First-principles data

compound; space group; case; method; work function Φ [eV]
HfCo5; F-43m; (210) surface; r²SCAN; 4.07
cubic TiW3; Fm-3m, #225; (2 2 1) face; r²SCAN; 4.18